Simulation summary

Task: estimate the one-shot HSE06 on r²SCAN+rVV10 orbitals and geometries result for an unsupported 7-cation-layer ZrO2 (011) slab cleaved from the centrosymmetric orthorhombic Pbcn phase (indices defined for lattice constants 5.0, 5.6, 5.2 Å, nothing adsorbed) (remark: not checked against measurements; the Pbcn crystal isn't quite a minimum; the film left that phase as it relaxed, and what it became depends on the search).
Answer: excess energy per surface area (mean of both faces, relative to the crystal) 1.537 J/m² and energy relative to the bulk monoclinic (P21/c) phase 635.3 meV per cation

Task: estimate the one-shot HSE06 on r²SCAN+rVV10 orbitals and geometries result for a Pca2_1 HfO2 (001) slab in vacuum (6 cation layers) (polar direction c, O exchanged for NH at a coverage of 1 per 26 Å² per face, face signs follow the as-cut polarization) (remark: not checked against measurements; the film left that phase as it relaxed, and what it became depends on the search).
Answer: excess energy per surface area (mean of both faces, relative to the crystal and free NH3 and H2O at 0 K) 2.025 J/m² and energy relative to the bulk monoclinic (P21/c) phase and free NH3 and H2O at 0 K 623.9 meV per cation

Q: What does LDA on r²SCAN+rVV10 geometries give for a free-standing (001) film of 6 cation layers cut from monoclinic (P21/c) Hf0.5Zr0.5O2 (Hf and Zr in alternate planes, in-plane lattice relaxed, with areas as cut, bare) (remark: not checked against measurements; the film left that phase as it relaxed, and what it became depends on the search)?
A: The excess energy per surface area (mean of both faces, relative to the crystal) is 1.369 J/m², the energy relative to the bulk monoclinic (P21/c) phase is 379.1 meV per cation and the magnitude of the difference between its faces' vacuum levels is 0.00 eV.